With r2SCAN molecular dynamics, we obtain for the recoil ejection of SiBr3 from the surface of initially bare Si(100), with buckled dimers (p(2×2)), then modified (added Br: 8.5 per nm²) (kick along the outward normal to the group SiBr3 as a whole, which has 1 Si-Si bond to the surface and whose Si lies 1.48 Å below the highest atom, 1.18 nm² cell at 0 K) (remark: not checked against measurements) an estimated outward kinetic energy of the ejected SiBr₃ after a recoil of 2.72 eV of 0.16 eV, an estimated outward kinetic energy of the ejected SiBr₃ after a recoil of 3.268 eV of 0.36 eV and an estimated outward kinetic energy of the ejected SiBr₃ after a recoil of 3.591 eV of 0.55 eV.